Computed values

ordered GaSb₀.₅P₀.₅ (space group No. 122), (1 1 0) surface plane, outermost layer Ga, subsurface SbP / r²SCAN / outer atoms move out from slab middle (Ga) -0.53 Å
swedenborgite NaBe₄SbO₇, (112̄0) surface plane, outermost layer a half layer of Be₂O₄, subsurface NaBe₂SbO₃, from the bulk band edges / HSE06 / ionization potential 8.63 eV
LaTaO₄ (space group No. 36), (1 1 0) surface plane, outermost layer O, subsurface La, from the bulk band edges / HSE06 / ionization potential 6.71 eV
SmCoO3 (space group Pnma), (010) surface, ending in half a plane of Co over O / r2SCAN+U / surface energy 2.52 J/m²
Cu₃AsS₄ (space group No. 121), interstitial S, defect formation energy minimized over growth conditions / r2SCAN with HSE06 band edges (remark: further charges may be stable) / formation energy with Fermi level in mid gap 2.19 eV
Zn₄O₃S (space group No. 121), (0 0 1) surface plane, outermost layer a half layer of Zn, subsurface 2 O, from the bulk band edges / HSE06 / electron affinity 3.71 eV
Li₄CaB₁₀O₁₆(OH)₄ (space group No. 30), H vacancy, 4c site at fractional coordinates (0.32, 0.12, 0.36), growth optimized for forming this defect / r2SCAN with HSE06 band edges (remark: further charges may be stable) / formation energy with Fermi level at valence band top (charge 0) 1.75 eV / formation energy with Fermi level at valence band top (charge -1) 3.82 eV
K4Na2Si6O15 (space group C2/c), (10-1) surface, ending in Na over O, from the bulk band edges / HSE06 / ionization potential 5.10 eV
NdGa3(BO3)4 (space group R32), O vacancy, site 18f at 0.03 0.22 0.19 / r2SCAN with HSE06 band edges (remark: 4f levels left out) / transition level above valence band (+2/0) 3.70 eV / transition level below conduction band (+2/0) 2.94 eV / transition level above valence band (0/-2) 5.21 eV / transition level below conduction band (0/-2) 1.43 eV
MoSe₁.₄₈₅Te₀.₅₁₅ (space group No. 160), chemically disordered alloy / r2SCAN+rVV10 / mean nearest neighbour distances (Mo–Se) 2.53 Å / mean nearest neighbour distances (Mo–Te) 2.71 Å
Y₂BiGaS₆ (space group No. 11) / r2SCAN+rVV10 / energy above hull 44 meV/atom / cohesive energy 4.77 eV/atom / density 4.27 g/cm³ / formation energy with spin-orbit coupling -1.463 eV/atom
Y₂Co₁₂P₇ (space group No. 174), (112̄0) surface plane, outermost layer Co, subsurface Y₂P, Co and P / r²SCAN / work function 3.23 eV